Calculated properties

CaGe in contact with Ge(100) by r²SCAN with HSE06 band edges → Schottky barrier height for electrons 0.47 eV, Schottky barrier height for holes 0.18 eV
PtGe in contact with AlP(001) by r²SCAN with HSE06 band edges (remark: this method failed a lab check: a barrier's change between two contacts on one III–V crystal; this method failed a lab check: a barrier's change between two nitrides or other such compounds on Si or Ge) → Schottky barrier height for electrons 0.90 eV, Schottky barrier height for holes 1.36 eV
LuSi in contact with Si(111), with segregated S by DFT-r2SCAN → γ_int 0.27 J/m^2
Bi2Se3 monolayer on a Cr(100) electrode by r²SCAN+rVV10 with HSE06 band edges (remark: the sheet didn't stay whole; this method failed a lab check: a barrier's change between two contacts, against spectra) → Schottky barrier height for holes 1.216 eV
GaP(100) [F-43m]/Ga2AsP(001) [P-4m2] [zincblende (100)] heterostructure, fit 4 by r²SCAN+rVV10 (remark: not checked against measurements) → valence-band edge of GaP above that of Ga2AsP -0.29 eV, conduction-band edge of GaP above that of Ga2AsP 0.10 eV
W(100) [Im-3m] on a Cu2HgSiS4(110) [Pmn21] substrate by r²SCAN+rVV10 (remark: this method failed a lab check: work of separation) → separation work 2.79 J/m^2
amorphous Al0.5Zr0.5O1.5N0.17 deposited on GaN by dielectric-dependent PBE0 (remark: a learned potential made the glass) → calculated Eg of the dielectric 5.363 eV
Ir on Si(111) by DFT-r2SCAN → γ_int -2.45 J/m^2
P4/nmm HfSiS(001) on R3m Sb2TeSe2(0001) by r²SCAN+rVV10 (remark: this method failed a lab check: work of separation) → separation work 0.34 J/m^2
Bi2O2S(021) [Pnnm]/MgTe(10-10) [P63mc] heterostructure by r²SCAN+rVV10 with HSE06 band edges → valence-band edge of Bi2O2S above that of MgTe -0.23 eV
Pt2Si(100) [I4/mmm]/CdSnAs2(100) [I-42d] interface by r²SCAN+rVV10 with HSE06 band edges (remark: this method failed a lab check: a barrier's change between two metals on one substrate) → Schottky barrier height for electrons -0.16 eV, Schottky barrier height for holes 0.35 eV
Mo(110) on SiO2(110) (rutile structure) by r²SCAN+rVV10 (remark: this method failed a lab check: a work of adhesion's change between two substrates) → ideal work of separation (W_sep) 1.66 J/m^2, Wad (capped at 2γ_metal) 1.66 J/m^2, Young's contact angle 121 °
Rh(111) on YF3(001) by r²SCAN+rVV10 → metal–substrate distance 2.23 angstrom
Y5Ge3(0001) [P63/mcm] on a WSe2(0001) [P63/mmc] substrate by r²SCAN+rVV10 (remark: this method failed a lab check: work of separation) → separation work 0.96 J/m^2
BeO(11-20) [P63mc]/TiO2(100) [P42/mnm] heterostructure by r²SCAN+rVV10 with HSE06 band edges → valence-band edge of BeO above that of TiO2 -0.50 eV, conduction-band edge of BeO above that of TiO2 5.72 eV
InAlSb (18.75% In)/GaSb (substrate: GaSb(110)) by HSE06 + SOC → conduction-band edge of GaSb above that of In0.1875Al0.8125Sb -0.344 eV, valence-band edge of In0.1875Al0.8125Sb above that of GaSb -0.250 eV, calculated band gap of In0.1875Al0.8125Sb 1.187 eV, calculated band gap of GaSb 0.593 eV
Fm-3m TbAs(100) on P63/mmc BN(0001) by r²SCAN+rVV10 → minimum interfacial distance 3.71 angstrom, interface dipole barrier 0.41 eV
TiO(001) [C2/m] on an InF3(01-12) [R-3c] substrate by r²SCAN+rVV10 (remark: this method failed a lab check: work of separation) → separation work 3.12 J/m^2
Fm-3m HfN(100) on I-42d CuAlTe2(001) by r²SCAN+rVV10 → minimum interfacial distance 2.81 angstrom
crystalline NbC on amorphous ZrO2 with 4.5 O/nm² between them by DFT-r2SCAN (remark: a learned potential made the glass) → vacuum work function of the separated metal slab 5.231 eV
CuS in contact with 6H-SiC(0001) by DFT-r2SCAN → γ_int 1.69 J/m^2
BaS(100) [Fm-3m] on an YF3(010) [Pnma] substrate by r²SCAN+rVV10 → separation work 0.39 J/m^2, minimum interfacial distance 2.66 angstrom, interface dipole barrier -0.76 eV
AuZn in contact with InGaP2(001) by r²SCAN with HSE06 band edges (remark: this method failed its lab check) → Schottky barrier height for electrons 1.13 eV, Schottky barrier height for holes 0.60 eV
ScGa2 in contact with c-BN(110) by r²SCAN with HSE06 band edges (remark: this method failed its lab check) → Schottky barrier height for electrons 2.90 eV, Schottky barrier height for holes 2.89 eV